According to r²SCAN+rVV10, dicobalt hexacarbonyl tert-butylacetylene adsorbed on dried amorphous SiO2, with strained, exposed Si and 1.4 free OH per nm² (molecularly adsorbed at 0.69 per nm²) (remark: this method missed its lab check; one small patch, and a learned potential made the glass; the surface is metastable, as it has a lower form) has an adsorption energy (negative if bound) of -0.86 eV.

At the LAK on r²SCAN geometries level, an In atom (bonded to 5 O at 2.08 to 2.18 Å) in amorphous InGaZnO4 of low density (4.75 g/cm³) (defect-free, quenched sample 5) (remark: such values missed their lab check, which had only other elements; a learned potential made the glass) shows a quadrupole coupling C_Q of ¹¹⁵In of -207 MHz.